First-principles data

compound & case & theory & remark & specific surface energy (mean of both faces) [J/m²] & E − E(bulk monoclinic P21/c) [meV per cation] & total energy of the corresponding bulk phase relative to the bulk m-phase (P21/c) [meV per cation] & magnitude of the vacuum-level step across the film [eV] \\
\hline
antipolar o-HfO2 (100) film (Pbca, freestanding, 6 cation layers thick) & indices in the a, b, c = 10.0, 5.2, 5.0 Å setting, adsorbate-free & PBEsol on r2SCAN+rVV10 geometries & not checked against measurements & 1.95 & 575.3 & 42.3 & 0.00 \\